Computed values

formula & case & method & remark & result \\
\hline
Si-terminated TaSi$_{2}$(10$\bar{1}$2) surface with one Si atom at 1.9 Å depth replaced by P & - & rev-vdW-DF2 & - & height of P above the clean surface's top atoms -1.82 Å; displacement of P from the lattice site 0.10 Å; distance from P to the nearest Si 2.48 Å; distance from P to the nearest Ta 2.51 Å; Bader charge of P -1.03 e; largest displacement of a host atom 0.08 Å \\
P in place of one Pd atom 2.3 Å below the Pd(111) surface & P relaxes off the site & rev-vdW-DF2 & - & height of P above the clean surface's top atoms -1.55 Å; displacement of P from the lattice site 0.97 Å; distance from P to the nearest Pd 2.28 Å; Bader charge of P 0.38 e; largest displacement of a host atom 0.39 Å \\
single P-for-Al substitution in the surface plane of RuAl(110) with mixed Al/Ru termination & - & rev-vdW-DF2 & - & height of P above the clean surface's top atoms -0.19 Å; displacement of P from the lattice site 0.19 Å; distance from P to the nearest Ru 2.41 Å; distance from P to the nearest Al 2.93 Å; Bader charge of P -0.24 e; largest displacement of a host atom 0.14 Å \\
P_Rh defect 1.8 Å below the Rh(100) surface & - & rev-vdW-DF2 & metastable, as the impurity lies lower away from the site & height of P above the clean surface's top atoms -1.15 Å; displacement of P from the lattice site 0.68 Å; distance from P to the nearest Rh 2.30 Å; Bader charge of P 0.21 e; largest displacement of a host atom 0.10 Å \\
Al-terminated Al$_{3}$Ti(110) surface with one Al atom at 4.0 Å depth replaced by P & - & rev-vdW-DF2 & - & height of P above the clean surface's top atoms -3.99 Å; displacement of P from the lattice site 0.02 Å; distance from P to the nearest Ti 2.48 Å; distance from P to the nearest Al 2.92 Å; Bader charge of P -1.49 e; largest displacement of a host atom 0.26 Å \\
single P-for-Mo substitution 2.4 Å under the terminating Si plane of Mo$_{3}$Si(110) & - & rev-vdW-DF2 & - & height of P above the clean surface's top atoms -2.73 Å; displacement of P from the lattice site 0.46 Å; distance from P to the nearest Mo 2.35 Å; distance from P to the nearest Si 2.39 Å; Bader charge of P -0.83 e; largest displacement of a host atom 0.38 Å \\
Al-terminated Al$_{3}$Ta(110) surface with one Al atom at 5.3 Å depth replaced by P & - & rev-vdW-DF2 & - & height of P above the clean surface's top atoms -5.34 Å; displacement of P from the lattice site 0.00 Å; distance from P to the nearest Al 2.70 Å; distance from P to the nearest Ta 2.78 Å; Bader charge of P -1.44 e; largest displacement of a host atom 0.09 Å \\
P-doped ferromagnetic Ni(100) (one Ni site substituted, 5.2 Å below the surface) & - & rev-vdW-DF2 & - & height of P above the clean surface's top atoms -5.20 Å; displacement of P from the lattice site 0.00 Å; distance from P to the nearest Ni 2.45 Å; Bader charge of P -0.24 e; change in the slab's magnetic moment -2.3 μB; largest displacement of a host atom 0.02 Å \\